Calculated properties

Compound	Symmetry	System	Functional	Remark	Result
Os	P6$_3$/mmc	Mn substituting for Os at the I2 intrinsic stacking fault on (0001)	PBEsol on r2SCAN geometries	not checked against measurements; this method finds another magnetic state	segregation energy (on the site nearest the fault plane, negative if bound) 0.084 eV
bare C54-TiSi2(001)	-	Ta atom (bonded to 4 N, and to 2 Si of the surface) of intact adsorbed Ta(NtBu)(NEt2)3, coverage 0.64 per nm²	PBEsol ΔSCF on r2SCAN+rVV10 geometries	not checked against measurements; the thin slab distorts; the surface is metastable, as it has a lower form; partly dissociated, with a bond stretched by over 18%; at best metastable, as a reacted form is lower; a bond of the surface opens; less sure for a transition metal in a compound	core-level Ta 4f7/2 binding-energy shift (relative to Ta bonded to 4 N in gaseous Ta(NtBu)(NEt2)3, after adding the adsorbate-free surface's work function) -0.98 eV
reaction W(C6H6)2(g) + 15 O3(g) → W(s) + C6H6(g) + 6 CO2(g) + 15 O2(g) + 3 H2O(g)	-	-	rev-vdW-DF2	this method missed its lab check, putting depositions too far uphill	electronic reaction energy -53.02 eV; reaction free energy with each gas at 1 bar (200 °C) -59.03 eV; reaction free energy with each gas at 1 bar (300 °C) -60.35 eV; reaction free energy with each gas at 1 bar (400 °C) -61.63 eV
ZrC	Fm-3m	cadmium diffusion by exchange with a vacancy, Zr sublattice, paired with V_Zr, rich limits at the elemental references or the onset of spontaneous vacancy formation, other compounds not considered	RPBE on r2SCAN geometries	the same calculation in r2SCAN missed its lab check; an upper bound; a lower path may be missing; diffusion in real samples may be far faster	activation energy of diffusion with equilibrium vacancies (Zr-rich) 8.29 eV; activation energy of diffusion with equilibrium vacancies (C-rich) 7.41 eV
RuCl2(CO)3 adsorbed on Ru(0001) precovered with 23.6 B per nm²	-	1.02 nm² cell	rev-vdW-DF2	this method missed its lab check on clean surfaces; the surface itself rearranges; an adsorbed state may be short-lived; it may split as it lands; the layer has a lower arrangement that the search missed; the search may have missed a lower arrangement of the layer	change in adsorption energy from the clean surface (positive if weaker) 2.23 eV
α-cristobalite SiO2(101) with 4.9 single silanols per nm²	-	gain peak (mostly the O-H stretch of OH bonded to Mg and Si) in the infrared difference spectrum (after less before, reacting groups only, field normal to the surface, 20 cm-1 line width) of the step O-SiMe3* + MgCp2 → O-Mg(C5H5)* + Si(C5H5)Me3 (earlier: SiMe3(NMe2) binds at O-H and loses NMe2 as HNMe2), 1.6 nm² cell	r2SCAN+rVV10	such values missed their lab check in r2SCAN+rVV10; the product may have lower forms	harmonic wavenumber 3754 cm-1
amorphous phase of InGaZnO$_4$ (3 K/ps quench)	-	Ga atom (neighbours O at 1.80, 1.84 and 1.91 Å; H at 1.59 Å; nearest metal Ga at 3.02 Å; 1.59 Å from the defect) at an O vacancy with one H 3.4 Å away (charge -1; as H on metal; the missing O was bonded to 2 Ga and 2 Zn; the metals nearest to the vacant site are Zn at 1.3 Å, Zn at 1.6 Å, Ga at 2.3 Å, In at 2.8 Å and Ga at 3.2 Å)	HSE06 on r2SCAN geometries	such values missed their lab check; a learned potential made the glass; it may ionize in a larger cell; metals trap two of the electrons, and in HSE06 such forms are almost never as stable as charge +1	quadrupole coupling C_Q of ⁷¹Ga 20.9 MHz; field-gradient asymmetry η 0.49
CH$_2$ adsorbate on tetragonal WSi$_2$(112) (Si termination) precovered with CH$_3$ at 4.8 nm⁻²	-	in-plane cell area 1.24 nm²	rev-vdW-DF2	-	net Bader charge on the adsorbate -1.41 e; work function change on adsorption -0.12 eV; highest harmonic wavenumber of the adsorbate 2933 cm-1
pristine Al(111)	-	C atom (in C2H5; bonded to 2 H and C, and to Al of the surface; one of 2 alike) of the adsorbed product of the step ZnEt* → Zn* + Et* (earlier: ZnEt2 dissociates at its bond to Et), θ = 0.91 nm⁻²	r2SCAN ΔSCF on r2SCAN+rVV10 geometries	not checked against measurements; the product may have lower forms	core-level C 1s binding-energy shift (relative to C bonded to 3 H and C in gaseous ZnEt2, after adding the adsorbate-free surface's work function) -3.07 eV; initial-state part of the C 1s shift (relative to C bonded to 3 H and C in gaseous ZnEt2, after adding the adsorbate-free surface's work function) -0.14 eV; final-state (screening) part of the C 1s shift (relative to C bonded to 3 H and C in gaseous ZnEt2, after adding the adsorbate-free surface's work function) -2.93 eV
CuCl(110) surface	-	ligand transfer Cl* + Htfac → tfac* + HCl (tfac = trifluoroacetylacetonate), which hands tfac to a top Cu atom (originally bonded to 3 Cl), surface area of 1.60 nm² per cell	ωB97M-V//r2SCAN+rVV10	not checked against measurements; the whole slab distorted, so it may not be the real surface	reaction energy (from the separated reactants to the separated products, in the surface's lowest form found) 0.70 eV
[Ti(C$_6$H$_4$O$_2$)$_2$(OH)(H$_2$O)]- in aqueous media	-	octahedral, singlet, ligand bound by 4 phenolic O; ligand, in any protonation state: catecholate	ωB97M-V/SMD//B3LYP-D4 with 12 explicit outer waters	-	total intrinsic atomic orbital charge on the outer waters -0.17 e
rhodium (100) surface, bare before adsorption, with 13.9 × 10¹⁴ Br atoms/cm² adsorbed	-	reaction 1/2 Br2(g) → Br(surface), surface area of 1.15 nm² per cell	rev-vdW-DF2//r2SCAN+rVV10	r2SCAN+rVV10 missed its lab check; a rebuilt layer, which a real surface needn't reach; its electronic state is in doubt	mean reaction energy (from zero up to this coverage) -1.24 eV; mean reaction energy (from 10.5 per nm² up to this coverage) -0.30 eV
zinc blende BN	-	chromium atom occupying a boron lattice site, q = +1, spin state 2S = 2	r2SCAN + T-matrix	not checked against measurements; the defect's scattering is probably a little low; a charged defect's resonance can depend on the cell's size; leaves out scattering by the defect's spin or reorientation	lowest resonant phonon-scattering frequency (sharp or broad, from the scattering phase shifts) 7.2 THz
gas-phase dissociation SbMe2(OSiMe3) → SbMe(OSiMe3) + CH3	-	-	ωB97M-V//ωB97X-D3(BJ)	not checked against measurements	bond dissociation energy at 0 K 2.54 eV
amorphous In-Zn oxide (In:Zn = 1:2)	-	Zn atom (neighbours O at 1.99, 2.08, 2.11 and 2.20 Å; H at 1.62 Å; nearest metal Zn at 3.05 Å; 1.62 Å from the defect) at an O vacancy holding two H (charge 0; as two H on metals; the missing O was bonded to 1 In and 3 Zn; nearest metals Zn at 1.8 Å, In at 1.8 Å, Zn at 2.2 Å, Zn at 2.7 Å and In at 3.2 Å)	r2SCAN ΔSCF	not checked against measurements; a learned potential made the glass	core-level Zn 2p binding-energy shift (relative to its element's mean in the defect-free film) 0.00 eV
Si(100)-(2×1), with one H on each dimer atom, then modified (H replaced by Br: 5.1 per nm²)	-	recoil ejection of SiBr from the surface, kick along the outward normal to the group SiBr as a whole, which has 3 Si-Si bonds to the surface and whose Si lies 2.08 Å below the highest atom, 1.18 nm² cell at 0 K, one trajectory after a recoil of 17.54 eV	r2SCAN molecular dynamics	-	kinetic energy of the SiBr along the normal (at 76.58 fs) 8.46 eV; kinetic energy of the SiBr along the normal (at 89.65 fs) 8.09 eV; kinetic energy of the SiBr along the normal (at 102.85 fs) 7.92 eV
fluorinated rutile SnO2(110), with 9.3 F per nm²	-	reaction Sn* + 4 F* + 2 Hacnac(g) → Sn vacancy + SnF2(acnac)2(g) + 2 HF(g) (acnac = 4-iminopent-2-en-2-olate) at a top Sn atom (originally bonded to 5 O and 1 F), 1.29 nm² cell	HSE06-D3(BJ)//r2SCAN+rVV10	r2SCAN+rVV10 missed its lab check on which materials etch; sensitive to the slab's thickness	overall reaction energy per atom removed 4.68 eV
PtAl$_2$	Fm-3m	freestanding 0.83 nm (110) film, conduction along [1-10] at 300 K, 4 atomic planes thick	PBEsol + non-self-consistent spin-orbit coupling on rescaled r2SCAN geometries	not checked against measurements	ballistic conductance per width 6.99 G₀/nm; ballistic conductance per cross-sectional area 0.650 ×10¹⁵ S/m²; ratio to the bulk's ballistic conductance per area 0.759; ratio to the bulk's conductivity (at the same constant relaxation time) 0.500
wurtzite-type ZnO with cadmium substituted on 8.33% of the cation sites	-	(0001) film, -1% epitaxial strain, one Zn$_{44}$Cd$_4$O$_{48}$ SQS supercell, single-domain state	r2SCAN+rVV10	not checked against measurements	elastic constant C11 203 GPa; elastic constant C12 134 GPa; elastic constant C13 122 GPa; elastic constant C33 230 GPa; elastic constant C44 32 GPa
hafnon (HfSiO$_4$)	-	boron-titanium pair (B$_{\mathrm{Si}}$–Ti$_{\mathrm{Hf}}$), charge 0, spin 1/2, about Cs symmetry, nucleus: Hf with 8 O at 2.09 to 2.31 Å, 2.31 Å from the atom with the most spin	DD-PBE0 on HSE06 geometries	hardly checked against measurements for such a metal; a lower, rearranged state exists; the isotropic part lacks core polarization	isotropic ¹⁷⁷Hf hyperfine coupling a -14.2 MHz; axial ¹⁷⁷Hf hyperfine coupling b (A∥ = a + 2b) -0.59 MHz
(001) facet of monoclinic-phase HfO$_2$, fluorinated to 7.6 bridging F per nm²	-	surface O atom (bonded to 2 Hf, and to Si of the adsorbate; level with the adsorbate-free surface's top heavy atom) beside reacted SiCl4 (split into Cl3Si (on Hf and O) and Cl (on Hf)), θ = 0.95 nm⁻²	PBEsol ΔSCF on r2SCAN+rVV10 geometries	its lab check passed, but had no case like this; one of several forms of this termination; the surface is metastable, as it has a lower form; other products may be lower	core-level O 1s binding energy (from the vacuum level of the adsorbate-free surface, calibrated to one measured line) 537.64 eV; core-level O 1s binding-energy shift (relative to the substrate's own line) 1.12 eV
C	Fd-3m	germanium-oxygen pair (Ge$_{\mathrm{C}}$–O$_{\mathrm{C}}$), charge +2, atom: O with 3 C at 1.63 to 1.64 Å and 1 Ge at 1.82 Å, part of the defect	HSE06 ΔSCF on r2SCAN geometries	such values missed their lab check; one k-point can split like atoms by about 0.3 eV	core-level O 1s binding-energy shift (relative to interstitial O at charge 0) 4.67 eV
amorphous indium-gallium oxide (3:1 In:Ga)	-	In atom (bonded to 5 O at 2.02 to 2.28 Å), defect-free quenched configuration #8	LAK on r2SCAN geometries	such values missed their lab check, which had only other elements; a learned potential made the glass	quadrupole coupling C_Q of ¹¹⁵In -252 MHz
Ni3Si	Pm-3m	L12 structure, in shear on (111) along [11-2], other stresses relaxed	RPBE	the same calculation in r2SCAN missed its lab check; in r2SCAN an instability sets in before the peak	ideal shear strength (first peak of the true stress) 7.33 GPa
amorphous phase of In-Ga-Zn-O with 4:2:3 cation stoichiometry	-	In atom (bonded to 5 O; 3.05 Å from the defect) at an O vacancy holding one H (charge -1; as H on metal; the missing O was bonded to 1 In, 1 Ga and 2 Zn; nearest metals Zn at 1.6 Å, Ga at 1.7 Å, Zn at 2.0 Å, In at 2.6 Å and Zn at 3.2 Å)	HSE06 on r2SCAN geometries	such values missed their lab check, which had only other elements; a learned potential made the glass; it may ionize in a larger cell; metals trap two of the electrons, and in HSE06 such forms are almost never as stable as charge +1	quadrupole coupling C_Q of ¹¹⁵In 214 MHz
SiH$_2$I$_2$* → SiH$_2$I* + I* on the Si-terminated tetragonal MoSi$_2$(112) surface with 1.8 C$_6$H$_6$/nm² preadsorbed	-	in-plane cell area 1.65 nm²	harmonic transition-state theory on rev-vdW-DF2	this method missed its lab check on clean surfaces' barriers; an adsorbed state may be short-lived	log10 of the backward rate constant in s⁻¹ (300 °C, per site at unit coverages) -0.5
SiC	F-43m	Si-site W at the 90° C-core Shockley partial, Burgers vector 1/6⟨112⟩, line along ⟨110⟩, glide plane (111), core structure: glide set, with the double-period reconstruction, one defect per 12.3 Å of line	HSE06 on r2SCAN geometries	the same calculation in r2SCAN missed its lab check in Si	binding energy to the dislocation (positive if they attract, Fermi level 0.55 eV above the valence band) 0.79 eV; binding energy to the dislocation (positive if they attract, Fermi level 2.23 eV above the valence band) 2.16 eV
2H-AlN	-	scandium-vacancy pair (Sc$_{\mathrm{Al}}$–V$_{\mathrm{N}}$), charge 0, spin 1/2, about Cs symmetry, nucleus: Al with 4 N at 1.86 to 1.90 Å, 3.26 Å from the atom with the most spin, mean of 2 alike	PBEsol on HSE06 geometries	-	net spin on the atom (in its Voronoi cell) 0.003 electrons
single Cu adatom on the Fe(100) surface	-	-	RPBE	-	distance to the nearest Fe atom (at its lowest site) 2.53 Å; height above the clean surface's outermost atom (at its lowest site) 1.63 Å; Bader charge (at its lowest site) -0.27 e; magnitude of its Hirshfeld spin moment (at its lowest site) 0.20 μB
bimolecular oxidative-addition reaction between Rh(CH$_2$CHCH$_2$)(CO)$_2$(g) and PH$_3$(g) producing RhH(CH$_2$CHCH$_2$)(PH$_2$)(CO)$_2$(g)	-	-	PW6B95-D3(BJ)//ωB97X-D3(BJ)	the same calculation in ωB97M-V missed its lab check on activation energies; part of the path wasn't followed, so the barrier may be higher	transition-state enthalpy at 298 K (relative to the separated reactants, singlet path) 43.6 kJ/mol
monoclinic ZrO2	P21/c	Ti on Zr's site next to interstitial O, charge +1, spin 1/2, about C1 symmetry, nucleus: Zr with 8 O at 2.10 to 2.37 Å, 2.2 Å from the atom with the most spin	PBEsol on HSE06 geometries	the isotropic part lacks core polarization	axial ⁹¹Zr hyperfine coupling b (A∥ = a + 2b) -0.22 MHz
zinc blende GaP	F-43m	manganese atom occupying a gallium lattice site, charge 0, spin 2, about C3v symmetry, nucleus: Ga with 4 P at 2.36 to 2.37 Å, 3.86 Å from the atom with the most spin, mean of 3 alike	r2SCAN on HSE06 geometries	-	net spin on the atom (in its Voronoi cell) 0.012 electrons